DFT results

formula & space group & theory & result \\
\hline
C₆H₁₆BrN & P2₁, monoclinic & r2SCAN+rVV10 & stiffness coefficient c44 3.6 GPa; stiffness coefficient c55 4.6 GPa; stiffness coefficient c66 4.4 GPa; stiffness coefficient c15 0.9 GPa; stiffness coefficient c25 -0.1 GPa; stiffness coefficient c35 -0.2 GPa \\
Ti₈GaGe₂ & C2/m, monoclinic & DFT-r2SCAN & resistivity × MFP, worst axis 89.9 ×10⁻¹⁶ Ω m² \\
PdSCl₂ & P1̄, triclinic & r2SCAN+rVV10 & number of electrons in occupied 4d states per Pd atom 8.8; palladium 4d band centre (filled states only, valence band top at zero) -2.18 eV; number of electrons in occupied 3p states per S atom 4.0; sulfur 3p band centre (filled states only, valence band top at zero) -4.05 eV; number of electrons in occupied 3p states per Cl atom 5.3; chlorine 3p band centre (filled states only, valence band top at zero) -2.98 eV \\
Sr₂(PO₄)Cl & Pbcm, orthorhombic & DFT-r2SCAN & average Bader charge of Sr 1.67 e; average Bader charge of P 3.86 e; average Bader charge of O -1.59 e; average Bader charge of Cl -0.82 e \\
AmVSi₂O₇ & C2, monoclinic & r2SCAN+U & hull distance 45 meV/atom; density 5.83 g/cc; E_form (SOC) -3.046 eV per atom \\
PdSi₂P₃ & Imm2, orthorhombic & DFT-r2SCAN & unscreened Drude ħω_p 2.13 eV; lowest bare plasma energy over all polarisations 0.66 eV; energy of the lowest plasmon mode 0.79 eV; interband absorption edge 0.87 eV; width of the transparent region above the plasmon frequency 0.08 eV; αs (opaque sample) 58 % \\
Sc₃Mg₂In & P3̄m1, trigonal & DFT-r2SCAN & average Bader charge of Sc 1.11 e; average Bader charge of In -2.81 e \\
Zr4TaFe5 & P4/mmm & DFT-r2SCAN & bulk modulus B0 148 GPa \\